## Fe2MoNi2 (space group C2/m)
GGA-PBE results
average distance from Fe to its 8 nearest neighbors: 2.496 Å
average distance from Mo to its 8 nearest neighbors: 2.603 Å

## TiVSi4 (space group Amm2), (010) surface, 8.7 Å film
GGA-PBE results
surface formation energy: 1.75 J/m2

## NiAuSn8 (space group No. 21)
SevenNet-0 (machine-learned potential) results
G_VRH: 9.39 GPa
VRH-averaged elastic modulus E: 26.58 GPa

## PbCdSeTe (space group No. 160)
DFT-LDA results
softest optical mode frequency at q = 0 (negative if unstable): 64.77 cm⁻¹